Simulation summary

Formula & Space group & Theory & Calculated band gap [eV] & lab value \\
\hline
Hf4B2N3 & P-3m1 & DFT (r2SCAN) & 0.00 & - \\
chernovite (yttrium arsenate) & - & DD-r²SCANH with spin-orbit coupling & 7.78 & - \\
VBeLiO$_{4}$ & Cmcm, No. 63 & hybrid DFT (HSE06) & 4.52 & - \\
Pt$_{4}$SiH$_{2}$ & I4/mmm, No. 139 & DFT (r2SCAN) & 0.00 & - \\
AgLi$_{5}$As$_{2}$ & R$\bar{3}$m, No. 166 & hybrid DFT (HSE06) & 0.67 & - \\
NbO$_{2}$I & Ama2, No. 40 & vdW-DF-cx & 0.68 & - \\
ThAl3 & P63/mmc & DFT (r2SCAN) & 0.00 & band gap 0 eV (a metal, no gap) \\
CsZrIBr6 & P-1 & hybrid DFT (HSE06) & 2.54 & - \\